orthorhombic perovskite barium titanate (+2.4% biaxial strain in the (001) plane) was studied in rigid-ion Morse (force field) (remark: doubtful), where its strain energy per atom equals 15.11 meV/atom and its ⟨σ_∥⟩ (tension positive) equals 7.598 GPa.
Within PET-OMAD-S (machine-learned potential), GeTiCSn in Pmm2, No. 25 (+0.5% biaxial strain in the (001) plane) is found to have a strain energy per atom of 0.175 meV/atom and a ⟨σ_∥⟩ (tension positive) of 0.263 GPa.
Mg2SnSiO6 in R3 (+3.6% uniaxial strain along [0001], other dimensions held) was studied in rigid-ion Morse (force field), where its strain energy per atom equals 9.848 meV/atom and its uniaxial stress σ (positive in tension) equals 8.174 GPa.
Within MS2, Ga3Al2InN3P3 in P31m, No. 157 (+1.5% biaxial strain in the (11-20) plane) is found to have a strain energy per atom of 5.072 meV/atom and a ⟨σ_∥⟩ (tension positive) of 3.500 GPa.
Within MACE-MPA-0 (machine-learned potential), Ca2MgH4P2O10 in P-1, No. 2 (+2% biaxial strain in the (001) plane) is found to have a strain energy per atom of 3.864 meV/atom and a ⟨σ_∥⟩ (tension positive) of 2.874 GPa.
manganese telluride in P6_3/mmc, No. 194 (+1.5% shear strain between [0001] and [1-100]) was studied in PET-OMat-S (machine-learned potential) (remark: doubtful: it relaxed to a cell whose proportions differ from the given one's by over 8%), where its strain energy per atom equals 0.407 meV/atom and its shear stress component equals 0.348 GPa.
In3Al3PAs5 in Cm, No. 8 (-1.5% uniaxial strain along [001]) was studied in PET-MAD-S 1.6 (machine-learned potential), where its strain energy per atom equals 1.553 meV/atom and its uniaxial stress σ (positive in tension) equals -1.345 GPa.
Cs2Pb2Br5I in Cmmm, No. 65 (+1.6% biaxial strain in the (010) plane, other dimensions held) was studied in DFT (PBEsol), where its strain energy per atom equals 3.241 meV/atom and its ⟨σ_∥⟩ (tension positive) equals 0.778 GPa.
Within PET-OMat-S (machine-learned potential), Ti2S3O in Amm2 (+1.6% uniaxial strain along [010]) is found to have a strain energy per atom of 2.551 meV/atom and a uniaxial stress σ (positive in tension) of 2.909 GPa.
FeNiSi2 in P2_1, No. 4 (-4.5% biaxial strain in the (001) plane) was studied in MACE-MPA-0 (machine-learned potential), where its strain energy per atom equals 67.12 meV/atom and its ⟨σ_∥⟩ (tension positive) equals -24.02 GPa.
cubic aluminum phosphide (-0.5% biaxial strain in the (110) plane) was studied in MACE-MPA-0 (machine-learned potential), where its strain energy per atom equals 0.595 meV/atom and its ⟨σ_∥⟩ (tension positive) equals -0.922 GPa.
Within vdW-DF-cx, BiSbS3 in R3m, No. 160 (+1.5% uniaxial strain along [1-100]) is found to have a strain energy per atom of 1.222 meV/atom and a uniaxial stress σ (positive in tension) of 1.049 GPa.